DFT results

Formula & Symmetry & Case & Theory & Remark & Work function Φ [eV] \\
\hline
EuCrO4 & I41/amd & (100) surface, 7.3 Å film & DFT-PBEsol & - & 4.66 \\
cubic LaYRuCu & F$\bar{4}$3m & (110)-oriented surface, 12.2 Å slab & optB86b-vdW & - & 3.17 \\
tetragonal Ag$_4$Si & P$\bar{4}$2$_1$c & (110)-oriented surface, 7.7 Å slab & DFT-PBEsol & - & 4.34 \\
tetragonal KRh$_2$As$_2$ & I4/mmm & (100)-oriented surface, 7.9 Å slab & MS0 & - & 4.12 \\
Yb5Si3 & P63/mcm & (10-11) surface, 11.9 Å film & MS-PBEl & - & 2.54 \\
tetragonal Ti$_2$TaMn$_3$ & P4/mmm & (110)-oriented surface, 6.3 Å slab & DFT-PBEsol & - & 4.70 \\
ZrPdSi & P-62m & (10-10) surface, 17.1 Å film & DFT-HSE06 & - & 3.18 \\
orthorhombic NbW$_4$Mo & Cmm2 & (010)-oriented surface, 13.4 Å slab & DFT-HSE06 & - & 4.79 \\
orthorhombic HfCrSi & Pnma & (010)-oriented surface, 6.8 Å slab & DFT-r2SCAN & - & 4.05 \\
PdNiSn2 & P-3m1 & (10-10) surface, 13.9 Å film & DFT-HSE06 & doubtful & 4.20 \\
orthorhombic YbPd$_2$Si & Pnma & (010)-oriented surface, 10.3 Å slab & HISS & - & 3.69 \\
cubic YbPdBi & F$\bar{4}$3m & (110)-oriented surface, 7.0 Å slab & v2-sregTM & - & 3.89 \\
tetragonal MgGa$_2$Al$_2$ & I4/mmm & (100)-oriented surface, 4.1 Å slab & PBEsol+D3 & - & 4.18 \\
Sr2MnTeO6 & I4/m & (100) surface, 8.4 Å film & DFT-HSE06 & not the ground state; doubtful: the run may have ended in a false, metastable or unconverged electronic or spin state & 5.67 \\
orthorhombic V$_3$B$_3$C & Cmcm & (001)-oriented surface, 4.4 Å slab & HSEsol & - & 4.61 \\
monoclinic V$_5$Pd & C2/m & (100)-oriented surface, 13.3 Å slab & DFT-HSE06 & - & 3.97 \\